First-principles data

Ag2BaGeCl6 (space group R3) by r2SCAN meta-GGA → lowest optical phonon at the zone centre (negative if imaginary) 34.93 cm⁻¹, mean electronic relative permittivity 3.594, long-wavelength refractive index (mean over directions) 1.896, birefringence (extraordinary less ordinary index) -0.044
Mo3Co3Al2 (space group R32), at 12 GPa by PET-OMat-S (machine-learned potential) → lowest optical phonon at the zone centre (negative if imaginary) 57.65 cm⁻¹
BaAgSeF (space group P4/nmm), +2% uniaxial strain along [100] by DFT (PBEsol) → lowest optical phonon at the zone centre (negative if imaginary) 51.70 cm⁻¹
BiRhI₆ (space group C2), -1.5% uniaxial strain parallel to [100] by rVV10 → lowest optical phonon at the zone centre (negative if imaginary) 20.96 cm⁻¹
AlBP₂ (space group Pmn2₁) by r2SCAN meta-GGA → lowest optical phonon at the zone centre (negative if imaginary) 110.7 cm⁻¹, mean lattice thermal conductivity at 300 K 68.73 W/(m K), mean lattice thermal conductivity at 300 K with a single isotope of each element 69.65 W/(m K)
BaSe₂Te (space group Cc) by HSE06 hybrid DFT (remark: doubtful: it relaxed to a cell whose proportions differ from the given one's by over 8%) → lowest optical phonon at the zone centre (negative if imaginary) 25.68 cm⁻¹
Z phase (TaCrN), biaxially strained by +1% in the (100) plane, cell otherwise fixed by DFT (PBEsol) → lowest optical phonon at the zone centre (negative if imaginary) 105.5 cm⁻¹
Ag₆TeO₆ (space group R3̄) by r2SCAN meta-GGA → lowest optical phonon at the zone centre (negative if imaginary) 50.50 cm⁻¹